## Cu$_2$CoBr$_4$ (space group I$\bar{4}$2m), (101) surface, 14.8 Å thick layer
DFT (PBEsol) results
surface energy: 0.12 J/m²

## La$_2$BiTe (space group I4$_1$/amd), (001) surface, 9.7 Å thick layer
HISS results
remark: doubtful: it includes the strain energy of another functional's geometry
surface energy: 0.46 J/m²

## Sr2Ca2SbBiO (space group I4mm), (100) surface, 4.8 Å film
r2SCAN+rVV10 results
surface energy: 0.90 J/m²

## NbRh (space group P4/mmm), (101) surface, 11.4 Å thick layer
DFT (PBEsol) results
remark: doubtful: the cells may differ in a second way, such as a distortion that only some of them made, so their differences needn't come from the stated change
surface energy: 2.45 J/m²